DFT results

formula & system & method & remark & gas permeation barrier, taken as the maximum insertion energy along the easiest path through the glass with respect to the free gas [eV] & diffusion energy barrier ΔE$_{diff}$ (top of the easiest pathway through the glass, with the lowest-energy site as zero) [eV] \\
\hline
amorphous SiO2 of low density & one Xe atom, at one cell's bottleneck, in a ring of 10 Si and 10 O atoms, centred 2.04 Å from the nearest atom of the undisturbed glass, closest contact Xe to O 2.93 Å & r2SCAN on r2SCAN+rVV10 geometries & not checked against measurements; the glass is a bond-switching model & 1.96 & 2.06 \\